First-principles data

We ran RPA@PBEsol//r2SCAN+rVV10 on Mo(CO)6 on a Si(100)-(2×1) slab whose dimer atoms each carry one H (molecularly adsorbed at 0.85 per nm²) (remark: not checked against measurements) and found that its adsorption energy (negative if bound) is -0.35 eV.
We ran HSE06 at r2SCAN's lattice on the (H_i–Al_Ga) defect complex in β-gallium oxide (charge +1, at a 6-fold site of Ga, Cs symmetry, local vibrational mode: the 2nd highest of 2, a bend or wag of H across its bond to O) and found that its harmonic wavenumber is 1030 cm-1.
We ran transition-state theory on optB88-vdW//r2SCAN+rVV10 on MoO2Cl2 adsorbed on a full inhibitor layer of acetylacetone (enol) (bound by Hacac → C5H7O2* + ½ H2; 2.7 per nm²) on clean W(110) (supercell area of 1.48 nm²) (remark: not checked against measurements; it binds more strongly between the inhibitors; with estimated vibrations) and found that its Arrhenius activation energy of molecular desorption (400 °C) is 0.54 eV, its log10 of the rate constant of molecular desorption in s⁻¹ (250 °C) is 11.2, its log10 of the rate constant of molecular desorption in s⁻¹ (400 °C) is 12.4 and its log10 of the rate constant of molecular desorption in s⁻¹ (550 °C) is 13.1.
When the reaction Mo(PhEt)2* + O* → Mo(PhEt)* + cyclo[C(CH2CH3)(O)CHCHCHCHCH]* on Mo(110) (PhEt: ethylbenzene) is calculated with harmonic transition-state theory on r2SCAN+rVV10//rev-vdW-DF2 (remark: the same calculation in rev-vdW-DF2 missed its lab check on barriers; the path may rise further; only an estimate, as no saddle converged), the log10 of the forward rate constant in s⁻¹ (200 °C, per site at unit coverages) is -3.1, the log10 of the forward rate constant in s⁻¹ (300 °C, per site at unit coverages) is -0.4, the log10 of the forward rate constant in s⁻¹ (400 °C, per site at unit coverages) is 1.5 and the log10 of the backward rate constant in s⁻¹ (300 °C, per site at unit coverages) is -14.8.